Relaxed structures from a DFT study of an ordered monolayer of the amine C6H7N (R-NH2 → RNH2*, R = phenyl) on bare tetragonal SrTiO3(001), SrO-ended

They can include metastable forms, forms that only their symmetry keeps from distorting, and reference structures, such as a clean host or a free molecule. Many lattices were held, and may come from another functional. Learned potentials proposed many of the starting structures, and made any amorphous part.

A slab (18 C, 21 H, 3 N, 28 O, 12 Sr and 8 Ti atoms), relaxed in rev-vdW-DF2 with the first 20 atoms held:
90
Lattice="5.5023 0 0 0 11.0046 0 0 0 36" pbc="T T F"
O 5.495 0.001 1
O 2.754 2.752 1
O 5.495 5.503 1
O 2.754 8.255 1
Sr 2.751 0.003 1.193
Sr 5.499 2.754 1.193
Sr 2.751 5.505 1.193
Sr 5.499 8.256 1.193
Ti 5.501 0.002 2.918
O 1.31 1.441 2.95
Ti 2.749 2.753 2.918
Ti 5.501 5.505 2.918
O 1.31 6.943 2.95
Ti 2.749 8.256 2.918
O 4.061 1.313 2.957
O 4.188 4.064 2.957
O 1.437 4.192 2.951
O 4.061 6.816 2.957
O 4.188 9.567 2.957
O 1.437 9.694 2.951
O 2.762 2.756 4.926
Sr 2.744 5.462 4.948
O 5.491 5.523 4.935
Sr 5.499 8.253 4.946
Sr 2.763 0.048 4.965
Sr 0 2.762 4.961
O 2.775 8.277 4.964
O 5.469 10.962 4.952
O 1.497 1.255 6.881
O 4.255 1.506 6.928
O 1.237 3.998 6.898
O 3.991 4.278 6.907
O 1.522 6.743 6.891
Ti 2.733 8.263 6.852
O 1.231 9.471 6.927
Ti 0.012 0.033 6.977
Ti 2.756 2.784 6.955
Ti 5.496 5.525 6.97
O 4.263 7.039 6.959
O 3.955 9.743 7.055
Sr 2.765 0.145 8.824
Sr 0.041 2.795 8.814
Sr 2.699 5.459 8.814
Sr 5.473 8.32 8.774
O 0.063 0.009 8.879
O 2.751 2.771 8.86
O 0.048 5.483 8.891
O 2.575 8.032 8.992
H 2.923 8.633 9.747
H 0.169 0.722 10.613
H 4.724 6.001 10.593
N 3.444 9.691 10.915
H 3.592 2.536 10.978
H 3.559 7.135 11.105
N 3.937 6.188 11.245
H 1.095 8.436 11.181
H 4.371 10.068 11.153
N 0.544 1.44 11.27
H 1.422 1.079 11.659
C 3.925 2.401 12.018
H 0.66 4.989 12.137
C 1.436 8.939 12.093
C 2.696 9.59 12.081
C 5.166 1.822 12.319
C 4.303 5.993 12.604
H 2.132 3.296 12.799
C 0 5.349 12.935
C 3.09 2.834 13.049
H 5.22 8.299 13.223
C 0.675 8.82 13.256
C 3.13 10.123 13.323
H 2.54 6.978 13.376
H 4.094 10.633 13.366
C 3.475 6.473 13.627
C 0.042 1.671 13.66
H 0.991 1.185 13.896
C 0.371 5.207 14.271
C 3.469 2.689 14.383
H 1.319 4.725 14.514
C 1.136 9.337 14.468
C 2.377 9.986 14.484
C 4.701 2.105 14.681
C 3.86 6.336 14.96
H 2.813 3.035 15.185
C 5.062 5.709 15.291
H 0.535 9.234 15.374
H 2.769 10.402 15.417
H 5.012 1.979 15.722
H 3.209 6.738 15.741
H 5.368 5.609 16.335

A slab (18 C, 21 H, 3 N, 28 O, 12 Sr and 8 Ti atoms), relaxed in rev-vdW-DF2 with the first 20 atoms held:
90
Lattice="5.5023 0 0 0 11.0046 0 0 0 36" pbc="T T F"
O 5.495 0.001 1
O 2.754 2.752 1
O 5.495 5.503 1
O 2.754 8.255 1
Sr 2.751 0.003 1.193
Sr 5.499 2.754 1.193
Sr 2.751 5.505 1.193
Sr 5.499 8.256 1.193
Ti 5.501 0.002 2.918
O 1.31 1.441 2.95
Ti 2.749 2.753 2.918
Ti 5.501 5.505 2.918
O 1.31 6.943 2.95
Ti 2.749 8.256 2.918
O 4.061 1.313 2.957
O 4.188 4.064 2.957
O 1.437 4.192 2.951
O 4.061 6.816 2.957
O 4.188 9.567 2.957
O 1.437 9.694 2.951
O 2.761 2.756 4.926
Sr 2.746 5.463 4.948
O 5.493 5.523 4.936
Sr 5.499 8.253 4.943
Sr 2.761 0.048 4.964
Sr -0.001 2.762 4.961
O 2.774 8.276 4.963
O 5.468 10.961 4.953
Ti 2.734 8.262 6.849
O 1.488 1.264 6.88
O 4.246 1.5 6.927
O 1.239 4.003 6.903
O 3.992 4.278 6.907
O 1.523 6.746 6.896
O 1.234 9.476 6.926
Ti 0.01 0.033 6.975
Ti 2.755 2.785 6.955
Ti 5.496 5.526 6.97
O 4.265 7.042 6.954
O 3.954 9.741 7.057
Sr 2.764 0.143 8.82
Sr 0.042 2.795 8.814
Sr 2.698 5.457 8.817
Sr 5.474 8.32 8.771
O 0.062 0.01 8.877
O 2.751 2.769 8.861
O 0.045 5.484 8.89
O 2.574 8.029 8.995
H 2.93 8.626 9.747
H 0.182 0.713 10.597
H 4.73 5.988 10.588
N 3.462 9.683 10.915
H 3.603 2.514 10.967
H 3.568 7.121 11.109
N 3.946 6.174 11.246
H 1.115 8.429 11.176
H 4.388 10.066 11.151
N 0.557 1.423 11.264
H 1.433 1.057 11.654
C 3.935 2.379 12.007
H 0.672 4.973 12.128
C 1.459 8.922 12.092
C 2.719 9.574 12.082
C 5.176 1.8 12.31
C 4.317 5.976 12.602
H 2.142 3.276 12.786
C 0.014 5.331 12.929
C 3.099 2.813 13.037
H 5.247 8.272 13.222
C 0.703 8.792 13.256
C 3.156 10.097 13.327
H 2.557 6.961 13.381
H 4.118 10.609 13.371
C 3.492 6.453 13.629
C 0.049 1.649 13.652
H 0.998 1.163 13.89
C 0.389 5.185 14.263
C 3.476 2.668 14.372
H 1.337 4.702 14.503
C 1.169 9.296 14.472
C 2.407 9.947 14.489
C 4.706 2.083 14.672
C 3.88 6.313 14.96
H 2.819 3.015 15.173
C 5.082 5.684 15.287
H 0.572 9.181 15.38
H 2.803 10.354 15.426
H 5.015 1.956 15.714
H 3.23 6.714 15.743
H 5.39 5.581 16.33

A slab (18 C, 21 H, 3 N, 28 O, 12 Sr and 8 Ti atoms), relaxed in rev-vdW-DF2 with the first 20 atoms held:
90
Lattice="5.5023 0 0 0 11.0046 0 0 0 36" pbc="T T F"
O 5.495 0.001 1
O 2.754 2.752 1
O 5.495 5.503 1
O 2.754 8.255 1
Sr 2.751 0.003 1.193
Sr 5.499 2.754 1.193
Sr 2.751 5.505 1.193
Sr 5.499 8.256 1.193
Ti 5.501 0.002 2.918
O 1.31 1.441 2.95
Ti 2.749 2.753 2.918
Ti 5.501 5.505 2.918
O 1.31 6.943 2.95
Ti 2.749 8.256 2.918
O 4.061 1.313 2.957
O 4.188 4.064 2.957
O 1.437 4.192 2.951
O 4.061 6.816 2.957
O 4.188 9.567 2.957
O 1.437 9.694 2.951
Sr 2.757 0.006 4.949
Sr 0.007 2.753 4.947
O 2.741 2.773 4.932
Sr 2.751 5.505 4.94
O 2.752 8.248 4.945
Sr 5.497 8.261 4.945
O 5.495 10.989 4.93
O 5.497 5.5 4.954
Ti 0.014 0.016 6.942
O 1.466 1.293 6.888
O 4.216 1.465 6.882
Ti 2.766 2.755 6.947
O 1.284 4.049 6.946
O 4.038 4.226 6.917
Ti 0 5.509 6.939
O 1.448 6.784 6.905
O 4.204 6.963 6.933
Ti 2.739 8.271 6.948
O 1.278 9.536 6.901
O 4.024 9.718 6.95
Sr 0.042 2.707 8.747
Sr 2.749 5.513 8.672
Sr 5.477 8.307 8.712
Sr 2.794 0.066 8.771
O 0.014 0.03 8.861
O 2.768 2.726 8.869
O 2.683 8.186 8.903
O 5.482 5.52 8.966
H 2.691 9 10.495
H 0.166 6.486 10.564
H 5.436 4.51 10.681
H 3.305 2.721 11.017
H 0.542 10.728 10.98
N 3.014 9.69 11.224
N 0.247 3.747 11.316
H 3.336 6.066 11.313
N 0.217 7.246 11.289
H 1.186 7.473 11.531
H 3.921 9.37 11.577
H 1.183 3.974 11.666
C 0.875 10.577 12.018
C 3.612 2.844 12.068
C 3.674 6.384 12.304
C 2.138 10.015 12.285
C 4.865 3.403 12.372
C 4.923 7.013 12.427
H 4.604 0.46 12.851
H 1.821 1.942 12.854
C 2.775 2.415 13.098
C 0.064 10.998 13.071
H 1.922 5.633 13.302
C 2.884 6.135 13.422
C 2.541 9.861 13.621
C 5.24 3.545 13.714
C 5.337 7.424 13.703
H 0.789 7.944 13.816
H 3.507 9.402 13.837
H 0.703 3.992 13.962
C 3.158 2.546 14.436
C 0.479 10.864 14.401
C 4.393 3.119 14.736
C 3.314 6.52 14.693
C 1.722 10.29 14.666
C 4.542 7.17 14.821
H 5.336 0.207 15.211
H 2.495 2.194 15.229
H 2.691 6.318 15.568
H 2.065 10.165 15.698
H 4.707 3.242 15.777
H 4.893 7.496 15.804

A slab (6 C, 7 H, 1 N, 14 O, 6 Sr and 4 Ti atoms), relaxed in rev-vdW-DF2 with the first 10 atoms held:
38
Lattice="5.5023 0 0 0 5.5023 0 0 0 36" pbc="T T F"
O 5.495 0.001 1
O 2.754 2.752 1
Sr 2.751 0.003 1.193
Sr 5.499 2.754 1.193
Ti 5.501 0.002 2.918
O 1.31 1.441 2.95
Ti 2.749 2.753 2.918
O 4.061 1.313 2.957
O 4.188 4.064 2.957
O 1.437 4.192 2.951
Sr 2.746 0.006 4.943
O 5.493 0.017 4.944
O 2.762 2.734 4.934
Sr 5.493 2.755 4.946
Ti 5.498 0.015 6.929
O 1.453 1.295 6.922
O 1.294 4.052 6.871
O 4.042 4.218 6.909
O 4.21 1.457 6.957
Ti 2.737 2.77 6.962
Sr 2.737 0.013 8.704
Sr 5.485 2.81 8.731
O 2.722 2.789 8.88
O 0.048 5.417 8.908
H 0.156 0.696 10.451
H 3.958 4.749 11.075
N 5.494 1.431 11.195
H 0.839 1.72 11.689
C 3.634 5.482 11.824
C 4.419 1.133 12.038
H 1.93 4.316 12.434
C 2.518 5.22 12.621
C 4.07 1.987 13.1
H 4.665 2.889 13.276
C 2.169 0.581 13.662
C 2.964 1.709 13.901
H 1.291 0.38 14.281
H 2.71 2.393 14.715

A slab (6 C, 7 H, 1 N, 14 O, 6 Sr and 4 Ti atoms), relaxed in rev-vdW-DF2 with the first 10 atoms held:
38
Lattice="5.5023 0 0 0 5.5023 0 0 0 36" pbc="T T F"
O 5.495 0.001 1
O 2.754 2.752 1
Sr 2.751 0.003 1.193
Sr 5.499 2.754 1.193
Ti 5.501 0.002 2.918
O 1.31 1.441 2.95
Ti 2.749 2.753 2.918
O 4.061 1.313 2.957
O 4.188 4.064 2.957
O 1.437 4.192 2.951
Sr 2.745 0.003 4.942
O 5.488 0.005 4.941
O 2.769 2.75 4.938
Sr 5.491 2.754 4.948
Ti 5.49 0.011 6.939
O 1.456 1.294 6.889
O 4.204 1.454 6.948
O 1.292 4.044 6.885
O 4.044 4.21 6.939
Ti 2.729 2.763 6.958
Sr 2.706 0.019 8.694
Sr 5.484 2.774 8.736
O 2.707 2.754 8.901
O 0.088 5.483 8.886
H 4.833 5.434 10.693
H 0.855 1.759 11.448
H 2.877 4.045 11.436
C 4.183 0.252 11.53
N 5.5 2.292 11.623
C 3.076 5.005 11.932
C 4.448 1.498 12.128
H 0.212 3.101 12.209
C 2.237 5.465 12.957
C 3.628 1.943 13.176
H 1.366 4.885 13.275
C 2.529 1.179 13.58
H 3.837 2.898 13.666
H 1.893 1.54 14.393

A slab (6 C, 7 H, 1 N, 14 O, 6 Sr and 4 Ti atoms), relaxed in rev-vdW-DF2 with the first 10 atoms held:
38
Lattice="5.5023 0 0 0 5.5023 0 0 0 36" pbc="T T F"
O 5.495 0.001 1
O 2.754 2.752 1
Sr 2.751 0.003 1.193
Sr 5.499 2.754 1.193
Ti 5.501 0.002 2.918
O 1.31 1.441 2.95
Ti 2.749 2.753 2.918
O 4.061 1.313 2.957
O 4.188 4.064 2.957
O 1.437 4.192 2.951
Sr 2.753 0.004 4.946
Sr 0 2.752 4.95
O 2.713 2.78 4.941
O 0.031 5.47 4.942
O 4.176 1.428 6.835
O 1.431 1.313 6.916
Ti 2.745 2.753 6.942
O 4.061 4.185 6.913
Ti 0.002 5.497 6.941
O 1.309 4.063 7.008
Sr 2.811 0.058 8.714
Sr 5.435 2.684 8.735
O 5.409 0.094 8.887
O 2.843 2.661 8.887
H 0.774 4.788 10.232
H 2.029 3.53 10.25
N 1.357 4.122 10.801
C 0.615 3.399 11.739
H 4.509 4.847 11.834
H 2.034 1.767 11.872
C 1.078 2.16 12.229
C 4.88 3.889 12.207
C 0.349 1.464 13.192
C 4.16 3.183 13.17
H 3.208 3.586 13.523
H 0.731 0.511 13.564
C 4.639 1.969 13.672
H 4.069 1.419 14.425

A slab (12 C, 14 H, 2 N, 42 O, 18 Sr and 12 Ti atoms), relaxed in rev-vdW-DF2 with the first 30 atoms held:
100
Lattice="-5.5023 11.0046 0 -5.5023 -5.5023 0 0 0 36" pbc="T T F"
O -5.509 0.001 1
O -0.007 0.001 1
O -8.251 2.752 1
O -2.748 2.752 1
O -5.509 5.503 1
O -8.251 8.255 1
Sr -5.506 -2.748 1.193
Sr -8.254 0.002 1.193
Sr -2.751 0.002 1.193
Sr -5.506 2.754 1.193
Sr -8.254 5.505 1.193
Sr -5.506 8.256 1.193
O -4.192 -4.062 2.95
Ti -2.753 -2.749 2.918
Ti -5.504 0.002 2.918
Ti -0.002 0.002 2.918
O -4.192 1.441 2.95
Ti -8.255 2.753 2.918
Ti -2.753 2.753 2.918
Ti -5.504 5.505 2.918
O -4.192 6.943 2.95
O -6.817 -1.438 2.957
O -4.065 -1.311 2.951
O -6.943 1.313 2.957
O -1.441 1.313 2.957
O -6.817 4.064 2.957
O -9.568 4.192 2.951
O -4.065 4.192 2.951
O -6.943 6.816 2.957
O -6.817 9.567 2.957
Sr -5.495 -2.792 4.944
O -2.77 -2.726 4.937
Sr -2.698 0.004 4.942
O -0.017 0.005 4.921
O -8.234 2.74 4.939
Sr -8.25 5.5 4.945
O -5.502 5.49 4.935
Sr -5.507 8.253 4.941
O -5.556 -0.051 4.969
Sr -5.502 2.798 4.957
O -2.723 2.803 4.952
Sr -2.793 5.496 4.96
Ti -5.488 0.011 6.839
O -4.009 1.233 6.839
O -1.504 -1.253 6.922
O -1.251 1.511 6.915
O -9.758 3.997 6.888
O -4.248 4.014 6.93
O -7.002 4.249 6.929
Ti -10.995 5.507 6.945
O -9.498 6.747 6.88
O -4.011 6.757 6.904
O -6.753 7.01 6.896
Ti -2.762 -2.75 6.964
O -4.278 -1.502 6.971
O -6.743 1.488 6.962
Ti -8.261 2.754 6.962
Ti -2.749 2.766 7
Ti -5.519 5.517 6.966
O -6.981 -1.228 7.129
Sr -5.524 8.285 8.723
O -5.481 -5.481 8.843
Sr -5.478 -2.823 8.799
Sr -2.701 0.02 8.752
Sr -5.509 2.779 8.763
Sr -8.27 5.497 8.77
Sr -2.856 5.576 8.813
O -2.881 2.618 8.886
O -8.297 2.749 8.885
O -5.505 5.528 8.897
O -8.261 8.205 8.888
O -5.241 0.233 9.016
H -5.724 -0.339 9.68
H -1.973 3.515 10.516
N -6.705 -1.336 10.751
C -7.161 -0.35 11.575
N -8.717 4.972 11.576
H -4.859 8.385 11.61
H -5.242 0.658 11.724
H -8.324 4.032 11.702
H -3.72 4.459 11.722
H -7.36 8.494 11.676
C -5.376 9.348 11.696
C -10.112 5.022 11.776
C -6.769 9.411 11.766
C -1.916 -0.366 11.943
C -5.261 -4.756 11.98
H -3.006 -0.328 12.035
C -6.298 0.709 12.006
C -3.022 5.259 12
H -4.677 -3.833 12.058
C -1.149 0.799 12.066
H -8.2 5.656 12.13
H -1.63 1.768 12.222
C -6.76 1.761 12.789
C -3.47 6.32 12.786
H -6.05 2.528 13.119
H -4.517 6.34 13.104
C -8.105 1.839 13.188
H -8.454 2.646 13.835

A slab (12 C, 14 H, 2 N, 42 O, 18 Sr and 12 Ti atoms), relaxed in rev-vdW-DF2 with the first 30 atoms held:
100
Lattice="-5.5023 11.0046 0 -5.5023 -5.5023 0 0 0 36" pbc="T T F"
O -5.509 0.001 1
O -0.007 0.001 1
O -8.251 2.752 1
O -2.748 2.752 1
O -5.509 5.503 1
O -8.251 8.255 1
Sr -5.506 -2.748 1.193
Sr -8.254 0.002 1.193
Sr -2.751 0.002 1.193
Sr -5.506 2.754 1.193
Sr -8.254 5.505 1.193
Sr -5.506 8.256 1.193
O -4.192 -4.062 2.95
Ti -2.753 -2.749 2.918
Ti -5.504 0.002 2.918
Ti -0.002 0.002 2.918
O -4.192 1.441 2.95
Ti -8.255 2.753 2.918
Ti -2.753 2.753 2.918
Ti -5.504 5.505 2.918
O -4.192 6.943 2.95
O -6.817 -1.438 2.957
O -4.065 -1.311 2.951
O -6.943 1.313 2.957
O -1.441 1.313 2.957
O -6.817 4.064 2.957
O -9.568 4.192 2.951
O -4.065 4.192 2.951
O -6.943 6.816 2.957
O -6.817 9.567 2.957
Sr -5.509 -2.746 4.934
Sr -8.244 0.01 4.947
O -5.509 0.007 4.921
Sr -2.754 0.002 4.939
Sr -5.507 2.741 4.94
O -8.267 2.752 4.946
O -2.752 2.751 4.932
Sr -8.267 5.499 4.949
O -8.234 8.239 4.941
Sr -5.505 8.267 4.95
O -5.502 11.002 4.939
O -5.504 5.515 4.964
Ti -5.51 -5.484 6.949
O -4.245 -1.493 6.883
O -6.998 -1.259 6.905
O -1.486 -1.262 6.921
Ti -5.499 0.007 6.941
O -4.01 1.263 6.895
O -6.769 1.498 6.907
O -1.257 1.499 6.909
Ti -2.756 2.755 6.945
O -9.741 4.023 6.921
O -4.246 4.008 6.902
O -6.992 4.248 6.938
Ti -5.497 5.503 6.932
O -9.518 6.768 6.91
Ti -2.761 -2.74 6.955
Ti -8.257 2.759 6.977
O -4.02 6.762 6.958
O -6.761 6.981 6.974
Sr -5.508 -2.727 8.716
Sr -8.21 -0.013 8.737
Sr -2.764 0.011 8.745
Sr -5.496 2.746 8.72
Sr -8.283 5.531 8.726
Sr -5.533 8.323 8.719
O -5.498 0.002 8.839
O -5.501 -5.496 8.897
O -2.785 -2.731 8.89
O -2.76 2.746 8.889
O -8.253 2.758 8.916
O -5.455 5.404 8.955
H -5.27 6.106 10.283
H -7.124 4.865 11.156
N -5.308 6.768 11.171
H -4.539 7.38 11.436
N -3.16 -0.43 11.558
H -4.825 -2.505 11.656
C -5.328 -1.533 11.727
H -2.756 -1.363 11.684
H -1.819 3.141 11.734
C -6.719 -1.45 11.802
C -4.547 -0.365 11.771
C -7.388 5.716 11.794
C -7.354 -0.211 11.949
C -6.444 6.764 11.942
C -6.571 0.946 12.044
C -5.183 0.874 11.956
H -4.575 1.785 12.018
H -2.942 5.35 12.034
H -2.621 0.278 12.058
H -7.05 1.92 12.186
H -9.299 4.904 12.355
C -8.589 5.724 12.502
C -6.742 7.781 12.88
H -6.015 8.584 13.041
C -8.883 6.751 13.405
C -7.936 7.763 13.599
H -4.317 -4.252 13.965
H -2.634 -2.446 14.322

A slab (12 C, 14 H, 2 N, 42 O, 18 Sr and 12 Ti atoms), relaxed in rev-vdW-DF2 with the first 30 atoms held:
100
Lattice="-5.5023 11.0046 0 -5.5023 -5.5023 0 0 0 36" pbc="T T F"
O -5.509 0.001 1
O -0.007 0.001 1
O -8.251 2.752 1
O -2.748 2.752 1
O -5.509 5.503 1
O -8.251 8.255 1
Sr -5.506 -2.748 1.193
Sr -8.254 0.002 1.193
Sr -2.751 0.002 1.193
Sr -5.506 2.754 1.193
Sr -8.254 5.505 1.193
Sr -5.506 8.256 1.193
O -4.192 -4.062 2.95
Ti -2.753 -2.749 2.918
Ti -5.504 0.002 2.918
Ti -0.002 0.002 2.918
O -4.192 1.441 2.95
Ti -8.255 2.753 2.918
Ti -2.753 2.753 2.918
Ti -5.504 5.505 2.918
O -4.192 6.943 2.95
O -6.817 -1.438 2.957
O -4.065 -1.311 2.951
O -6.943 1.313 2.957
O -1.441 1.313 2.957
O -6.817 4.064 2.957
O -9.568 4.192 2.951
O -4.065 4.192 2.951
O -6.943 6.816 2.957
O -6.817 9.567 2.957
Sr -5.515 -2.744 4.946
Sr -8.254 0.003 4.94
O -5.494 -0.017 4.941
Sr -2.75 0.013 4.945
O -8.262 2.759 4.932
Sr -5.505 2.755 4.939
O -2.754 2.756 4.937
Sr -8.26 5.494 4.944
O -5.496 5.492 4.928
Sr -5.491 8.259 4.934
O -5.504 10.999 4.943
O -2.77 -2.735 4.959
Ti -2.755 -2.751 6.927
O -6.989 -1.266 6.921
O -1.496 -1.266 6.95
O -4.023 1.27 6.901
O -6.77 1.494 6.898
O -1.267 1.485 6.901
Ti -8.259 2.752 6.948
Ti -2.766 2.759 6.947
O -9.747 4.018 6.913
O -4.242 4.014 6.926
O -6.996 4.241 6.91
Ti -5.507 5.508 6.943
O -9.519 6.77 6.932
O -4.019 6.771 6.901
O -6.766 6.996 6.873
O -4.231 -1.489 6.972
Ti -5.514 0.013 6.962
Ti -0.008 0.005 6.969
Sr -5.555 -2.735 8.712
Sr -2.779 0.046 8.721
Sr -5.533 2.772 8.734
Sr -8.243 5.5 8.721
Sr -2.762 5.513 8.741
Sr -5.495 8.234 8.687
O -5.521 0.035 8.889
O -0.004 0.008 8.911
O -8.266 2.747 8.886
O -2.73 2.718 8.887
O -5.523 5.531 8.863
O -8.187 8.155 8.945
H -2.606 -2.129 10.357
H -4.356 -3.556 11.017
N -2.766 -1.445 11.187
H -3.417 2.667 11.359
H -1.974 -0.977 11.625
N -2.883 5.257 11.555
C -4.7 -2.799 11.731
C -4.273 3.26 11.695
H -7.572 -0.827 11.782
H -5.624 1.584 11.751
C -5.525 2.667 11.885
C -4.119 4.649 11.851
C -3.882 -1.669 11.971
H -8.276 0.683 11.965
H -0.99 1.624 12.23
C -6.637 3.448 12.221
C -5.231 5.421 12.216
H -7.622 2.992 12.343
H -5.118 6.503 12.342
C -5.883 -2.994 12.444
C -6.478 4.826 12.395
H -7.334 5.447 12.674
C -4.276 -0.78 12.994
H -3.657 0.098 13.204
C -6.275 -2.093 13.439
C -5.447 -0.996 13.714
H -1.692 3.25 14.006
H -5.726 -0.289 14.5

A slab (12 C, 14 H, 2 N, 42 O, 18 Sr and 12 Ti atoms), relaxed in rev-vdW-DF2 with the first 30 atoms held:
100
Lattice="-5.5023 11.0046 0 -5.5023 -5.5023 0 0 0 36" pbc="T T F"
O -5.509 0.001 1
O -0.007 0.001 1
O -8.251 2.752 1
O -2.748 2.752 1
O -5.509 5.503 1
O -8.251 8.255 1
Sr -5.506 -2.748 1.193
Sr -8.254 0.002 1.193
Sr -2.751 0.002 1.193
Sr -5.506 2.754 1.193
Sr -8.254 5.505 1.193
Sr -5.506 8.256 1.193
O -4.192 -4.062 2.95
Ti -2.753 -2.749 2.918
Ti -5.504 0.002 2.918
Ti -0.002 0.002 2.918
O -4.192 1.441 2.95
Ti -8.255 2.753 2.918
Ti -2.753 2.753 2.918
Ti -5.504 5.505 2.918
O -4.192 6.943 2.95
O -6.817 -1.438 2.957
O -4.065 -1.311 2.951
O -6.943 1.313 2.957
O -1.441 1.313 2.957
O -6.817 4.064 2.957
O -9.568 4.192 2.951
O -4.065 4.192 2.951
O -6.943 6.816 2.957
O -6.817 9.567 2.957
Sr -5.452 -2.758 4.945
O -2.759 -2.728 4.931
O -5.518 -0.026 4.946
O -0.021 -0.004 4.932
O -8.266 2.746 4.93
Sr -8.25 5.507 4.939
O -5.47 5.482 4.943
Sr -5.507 8.252 4.948
Sr -2.757 -0.054 4.955
Sr -8.248 0.049 4.96
Sr -5.547 2.765 4.95
O -2.752 2.802 4.967
Ti -2.756 2.749 6.827
O -4.259 -1.501 6.933
O -1.506 -1.256 6.948
O -3.992 1.267 6.902
O -6.76 1.498 6.887
O -1.265 1.516 6.914
Ti -8.26 2.765 6.948
O -9.758 4.002 6.92
O -7 4.25 6.882
O -9.505 6.75 6.871
O -4.015 6.767 6.939
O -6.755 7.008 6.901
O -7.02 -1.27 7.042
Ti -5.503 -0.006 6.987
Ti -0.01 -0.006 6.955
O -4.229 3.991 7.017
Ti -5.502 5.515 6.984
Ti -8.257 8.238 6.971
Sr -5.539 2.737 8.727
Sr -8.265 5.492 8.717
Sr -5.498 -2.809 8.754
Sr -2.751 -0.048 8.801
Sr -8.248 0.13 8.822
Sr -5.51 8.259 8.794
O -5.471 -5.457 8.857
O -5.469 0.09 8.888
O -8.203 2.767 8.875
O -5.587 5.518 8.885
O -8.295 8.201 8.887
O -2.734 2.493 9.061
H -2.863 3.116 9.83
H -5.903 -1.003 10.826
N -3.015 4.425 11.131
H -3.957 4.361 11.539
C -6.233 -1.7 11.612
N -2.045 -0.4 11.587
H -7.793 7.937 11.663
C -6.762 8.287 11.743
C -6.499 9.667 11.726
H -10.458 5.67 11.759
H -5.933 6.295 11.816
C -5.712 7.365 11.822
C -5.161 10.1 11.776
H -1.798 0.532 11.941
C -9.625 3.67 11.851
C -2.127 3.754 11.921
H -8.59 4.021 11.896
H -3.572 7.066 11.912
C -4.384 7.796 11.869
H -2.911 -0.703 12.039
H -4.244 -2.378 12.066
C -5.302 -2.435 12.344
C -2.488 2.946 13.043
H -3.544 2.897 13.332
C -5.682 -3.233 13.431
C -1.54 2.236 13.774
H -4.944 -3.794 14.006
H -1.866 1.639 14.631

A slab (12 C, 14 H, 2 N, 42 O, 18 Sr and 12 Ti atoms), relaxed in rev-vdW-DF2 with the first 30 atoms held:
100
Lattice="-5.5023 11.0046 0 -5.5023 -5.5023 0 0 0 36" pbc="T T F"
O -5.509 0.001 1
O -0.007 0.001 1
O -8.251 2.752 1
O -2.748 2.752 1
O -5.509 5.503 1
O -8.251 8.255 1
Sr -5.506 -2.748 1.193
Sr -8.254 0.002 1.193
Sr -2.751 0.002 1.193
Sr -5.506 2.754 1.193
Sr -8.254 5.505 1.193
Sr -5.506 8.256 1.193
O -4.192 -4.062 2.95
Ti -2.753 -2.749 2.918
Ti -5.504 0.002 2.918
Ti -0.002 0.002 2.918
O -4.192 1.441 2.95
Ti -8.255 2.753 2.918
Ti -2.753 2.753 2.918
Ti -5.504 5.505 2.918
O -4.192 6.943 2.95
O -6.817 -1.438 2.957
O -4.065 -1.311 2.951
O -6.943 1.313 2.957
O -1.441 1.313 2.957
O -6.817 4.064 2.957
O -9.568 4.192 2.951
O -4.065 4.192 2.951
O -6.943 6.816 2.957
O -6.817 9.567 2.957
Sr -5.452 -2.757 4.946
O -2.761 -2.728 4.931
O -5.517 -0.026 4.947
O -0.019 -0.003 4.933
O -8.266 2.746 4.93
Sr -8.25 5.507 4.939
O -5.47 5.482 4.943
Sr -5.507 8.252 4.948
Sr -2.757 -0.053 4.956
Sr -8.248 0.049 4.962
Sr -5.547 2.765 4.953
O -2.755 2.801 4.968
Ti -2.756 2.75 6.828
O -4.265 -1.505 6.936
O -1.512 -1.249 6.945
O -3.988 1.263 6.906
O -6.757 1.503 6.888
O -1.262 1.522 6.916
Ti -8.261 2.764 6.949
O -9.763 3.999 6.923
O -7.006 4.255 6.883
O -9.502 6.747 6.874
O -4.012 6.764 6.938
O -6.751 7.015 6.899
O -7.025 -1.264 7.041
Ti -5.502 -0.006 6.988
Ti -0.012 -0.007 6.954
O -4.234 3.987 7.018
Ti -5.503 5.515 6.984
Ti -8.258 8.239 6.972
Sr -5.539 2.738 8.733
Sr -8.27 5.49 8.72
Sr -5.497 -2.811 8.759
Sr -2.749 -0.047 8.806
Sr -8.249 0.128 8.825
Sr -5.513 8.258 8.798
O -5.473 -5.456 8.858
O -5.472 0.092 8.891
O -8.205 2.766 8.876
O -5.588 5.52 8.885
O -8.291 8.204 8.889
O -2.731 2.498 9.063
H -2.865 3.118 9.834
H -5.914 -1.007 10.817
N -3.023 4.419 11.139
C -6.239 -1.704 11.606
N -2.031 -0.378 11.593
H -3.964 4.354 11.551
H -7.813 7.965 11.661
C -6.778 8.301 11.744
C -6.496 9.677 11.733
H -10.434 5.658 11.78
H -5.977 6.297 11.815
C -5.741 7.364 11.822
C -5.153 10.091 11.789
H -1.775 0.551 11.948
C -9.63 3.646 11.862
C -2.131 3.75 11.926
H -8.59 3.982 11.911
H -3.605 7.035 11.917
C -4.407 7.776 11.875
H -4.247 -2.38 12.046
H -2.901 -0.673 12.043
C -5.303 -2.437 12.332
C -2.483 2.946 13.052
C -5.675 -3.235 13.422
H -3.536 2.898 13.35
C -1.53 2.237 13.777
H -4.933 -3.795 13.993
H -1.849 1.641 14.637
